First-principles data

DFT-LDA run on Hf2MnCo (P4/mmm, tetragonal), (110) surface plane, 4.4 Å thick film (remark: doubtful: it includes the strain energy of another functional's geometry) finished: surface energy = 2.55 J m⁻²
HSE06 hybrid DFT run on C (C2/m, monoclinic) finished: calculated occupied-unoccupied gap = 0.052 eV